Computed values

r2SCAN gives C trapped at a vacancy in Ir (Fm-3m) (C adjacent to 5 Ir) a closest C-Ir contact of 2.00 Å and a distance from C to the nearest ideal Ir lattice site (vacant) of 1.83 Å.